Computed values

r2SCAN predicts that MoB3 in R-3m has a modulus of rigidity of 234 GPa and an E of 550 GPa. r2SCAN predicts that ZrCuCd2 in I4/mmm has a modulus of rigidity of 44 GPa and an E of 114 GPa. r2SCAN gives Cu2ScTe3 in C2/m a modulus of rigidity of 19 GPa and an E of 49 GPa. r2SCAN+U predicts that TlV4O8 in Cm has a modulus of rigidity of 58 GPa and an E of 154 GPa.